Crystal & Case & Theory & Remark & Adiabatic ionization energy [eV] \\
\hline
gaseous CHI2 & name: diiodomethyl radical & CCSD(T)//ωB97X-D3(BJ) & - & 7.74 \\
gaseous AuCl2 & name: gold dichloride & CCSD(T)//ωB97X-D3(BJ) & not checked against measurements; a ground state's spin is unsure & 10.84 \\
gaseous TiFCl & name: chlorofluorotitanium & CCSD(T)//ωB97X-D3(BJ) & not checked against measurements & 7.97 \\
gaseous HNsBu2 & name: di-sec-butylamine & r2SCAN-D4//ωB97X-D3(BJ) & - & 7.32 \\
gaseous Mn(CO) & name: carbonylmanganese & B2GP-PLYP-D3(BJ)//ωB97X-D3(BJ) & this method's mean absolute error is over its lab check's limit & 6.83 \\
gaseous ZnMe(CH2SiMe3) & name: methyl(trimethylsilylmethyl)zinc & B2GP-PLYP-D3(BJ)//ωB97X-D3(BJ) & not checked against measurements & 8.38 \\